With HSE06 on r2SCAN geometries, we obtain for an O atom (bonded to 2 Ga and 1 Zn; 3.20 Å from the defect) at interstitial H (charge +1; as a hydroxyl; nearest metals Zn at 2.4 Å, In at 2.5 Å, Zn at 2.6 Å, In at 2.7 Å and Ga at 3.0 Å) in amorphous InGaZnO_x (In/Ga/Zn molar ratio 4/2/3) (remark: such values missed their lab check; a learned potential made the glass) a C_Q(¹⁷O) of 6.05 MHz.

With HSE06 on r2SCAN geometries, we obtain for a Ga atom (neighbours O at 1.82, 1.83, 1.87 and 1.87 Å; nearest metal Zn at 2.95 Å; 4.27 Å from the defect) at an O vacancy (charge +1; the missing O was bonded to 1 Ga and 3 Zn; nearest metals Ga at 1.7 Å, Zn at 1.8 Å, Zn at 2.6 Å, Zn at 2.6 Å and Zn at 3.5 Å) in amorphous oxide of Ga and Zn in the atomic ratio 1:2 (remark: not checked against measurements; a learned potential made the glass; this method's Ga and In couplings were 30 to 70% too small in two measured radicals; the isotropic part lacks core polarization; this form is never the stable one in HSE06) a ⁶⁹Ga Fermi-contact hyperfine constant of 42.1 MHz, a principal value of A(⁶⁹Ga) with the smallest magnitude of 39.8 MHz, an intermediate-magnitude principal component of the gallium-69 hyperfine interaction of 40.3 MHz and a principal ⁶⁹Ga hyperfine coupling constant of largest magnitude of 46.4 MHz.

With r2SCAN meta-GGA, we obtain for P on the Co site at the Σ11 (113)[1-10] symmetric tilt grain boundary in fluorite CoSi2 (lowest-energy site, one solute atom per 0.94 nm²) a nearest Si neighbor distance of the P solute of 2.21 Å, a nearest Co neighbor distance of the P solute of 2.23 Å, an atoms-in-molecules (AIM) charge of the P solute atom of -1.51 e and a volume of the Voronoi polyhedron around the P solute of 13.2 Å^3.

Calculations on an isolated pair of neutral Ar and Co atoms (lowest electronic state found, relative to the separate atoms) with scalar-relativistic r2SCAN (remark: not checked against measurements) yield an interatomic potential energy U(r) at r = 0.5 Å of 935.0 eV, an interatomic potential energy U(r) at r = 0.6 Å of 522.9 eV and an interatomic potential energy U(r) at r = 0.7 Å of 285.4 eV.